DFT results

With DFT (r2SCAN), we obtain for Fe2ZnAl5 in Pnnm a magnetization M of 0.37 μB/atom.
With DFT (PBE), we obtain for LiCo2Ga in Fm-3m a magnetization M of 0.31 μB/atom.
Calculations on Cu2CoGeS4 in I-42m with DFT (PBE) yield a magnetization M of 0.00 μB/atom.
With r2SCAN+rVV10, we obtain for Mn5Br4Cl8 in P1 a magnetization M of 0.76 μB/atom.
Calculations on EuF2 in P4/nmm with DFT (r2SCAN) (remark: the magnetic order is undecided) yield a magnetization M of 2.33 μB/atom.
With DFT (r2SCAN), we obtain for ScReB4 in P6/mmm a magnetization M of 0.00 μB/atom.
With DFT (PBE), we obtain for La3N2Br3 in Cmcm a magnetization M of 0.00 μB/atom.
With DFT (r2SCAN), we obtain for MnRhSi in Pnma a magnetization M of 1.28 μB/atom.
With DFT (r2SCAN), we obtain for Pb3TeO4I2 in Amm2 a magnetization M of 0.00 μB/atom.
Calculations on Li9Ag3Bi4 in P-43m with DFT (r2SCAN) yield a magnetization M of 0.00 μB/atom.
With DFT (r2SCAN), we obtain for H3AsO4 in P21 a magnetization M of 0.00 μB/atom.
Calculations on CsMgSF in Cmcm with hybrid DFT (HSE06) yield a magnetization M of 0.00 μB/atom.
With DFT (r2SCAN), we obtain for Y3Sc2Al5B20 in C2/m a magnetization M of 0.00 μB/atom.
Calculations on CaSi2O2(OH)6 in P1 with r2SCAN+rVV10 yield a magnetization M of 0.00 μB/atom.
Calculations on FeBe3 in Pm-3m with DFT (r2SCAN) yield a magnetization M of 0.43 μB/atom.
Calculations on NiFe3MoO8 in Cm with r2SCAN+U (remark: the magnetic order is undecided) yield a magnetization M of 0.00 μB/atom.